First-principles data

Calculations on Cl$_{\mathrm{S}}$ in hexagonal WS$_{2}$ (space group P$\bar{6}$m2, hexagonal) (2h position, fractional coordinates 1/3, 2/3, 0.08) with r2SCAN+rVV10 with HSE06 band edges yield an unpaired-electron count n$_{unp}$ at a net charge of +1 of 0.00 and an unpaired-electron count n$_{unp}$ at a net charge of 0 of 1.
Calculations on rhombohedral LaPtCl (space group R$\bar{3}$m, rhombohedral) with r2SCAN+rVV10 yield a 1L electron affinity of 3.94 eV, a vertical distance between the top and bottom atoms of a layer of 7.53 Å, a relaxation strain of the exfoliated layer of -0.9 %, a d$_{interlayer}$ (bulk) of 9.88 Å and a min. interlayer contact length of 3.54 Å.
Calculations on a (111)-oriented surface of B1 HfC (terminated by a half layer of Hf, with C beneath) with DFT-r2SCAN yield a specific surface energy of 4.38 J m-2. As measured, HfC (phase not stated) has a mean surface energy of 2.13 J/m² (1723 K, multiphase equilibrium).
Calculations on Fe$_{\mathrm{Mg}}$ in tetragonal AgMg$_{2}$InSe$_{4}$ (space group I$\bar{4}$2m, tetragonal) (at the allowed chemical potentials that minimize its formation energy) with r2SCAN+rVV10 with HSE06 band edges yield an energy of defect formation with the Fermi level at the gap centre of 0.31 eV.
Calculations on Te$_{\mathrm{As}}$ in cubic VRuAs (space group F$\bar{4}$3m, cubic) (at the allowed chemical potentials that minimize its formation energy) with r2SCAN with HSE06 band edges (remark: further charges may be stable) yield a ΔE$_{f}$(q = +1) with the Fermi energy at the VBM of 0.29 eV and a ΔE$_{f}$(q = 0) with the Fermi energy at the VBM of 1.45 eV.
With DFT-r2SCAN, we obtain for a (0001)-oriented surface of delafossite YbAgO$_{2}$ (terminated by a half layer of Ag, with O beneath) an isotropic surface stress f (tensile positive) of 0.4 N/m.
With DFT-r2SCAN, we obtain for V$_{\mathrm{La}}$ (q = 0) in perovskite LaInO$_{3}$ (La-rich chemical potentials) a formation energy without structural relaxation of 15.24 eV and a change in net magnetic moment of 1 μ_B.
Calculations on the (01-12) surface of CaIn2HfO6 (space group R3) (ending in 2 O over CaHf, from the bulk band edges) with DFT-r2SCAN yield an ionisation energy of 5.71 eV.
With r2SCAN with HSE06 band edges, we obtain for Li$_{\mathrm{Ca}}$ in rhombohedral SrCaNF (space group R3m, rhombohedral) (remark: further charges may be stable) an emission FWHM at 300 K for electron capture in charge state 0 of 0.47 eV.
With DFT-HSE06, we obtain for F$_{\mathrm{S}}$ in monoclinic Ba$_{6}$Te$_{3}$SeS$_{2}$ (space group C2/m, monoclinic) a donor level (+1/0) above E$_{v}$ of 2.31 eV and a donor level (+1/0) below E$_{c}$ of 0.04 eV.
Calculations on tetragonal Ba$_{2}$NiF$_{6}$ (space group I4/mmm, tetragonal) with r2SCAN+U yield a hull distance of 6 meV atom⁻¹ and a crystal density of 5.54 g/cc.
With r2SCAN+rVV10 with HSE06 band edges, we obtain for V$_{\mathrm{P}}$ in o-SiP$_{2}$ (space group Pbam, orthorhombic) (at (x, y, z) = (0.17, 0.3, 0), Wyckoff 4g) (remark: further charges may be stable) a ZPL (h⁺ capture at q = -1) of 1.12 eV, a reorganisation energy λ for hole capture by a centre of charge -1 of 0.22 eV, an average phonon energy for hole capture in charge state -1 of 37 meV, a Huang–Rhys factor S (lower bound, hole capture, q = -1) of 5.8, a classical NMP hole-capture barrier (initial charge state -1) of 0.94 eV and a peak photon energy emitted if hole capture by the -1 charge state is radiative of 0.91 eV.